Simulation summary

According to r²SCAN, K<sub>2</sub>H<sub>4</sub>SnS<sub>2</sub>O<sub>10</sub> (space group #2) has a density of 2.870 g/cm³, a mean nearest-neighbour distance of 1.507 Å, an a-axis length of 5.770 Å, a unit-cell parameter b of 6.249 Å, a c-axis lattice parameter of 7.529 Å and an average Sn-site bond length (6 nearest neighbors) of 2.478 Å.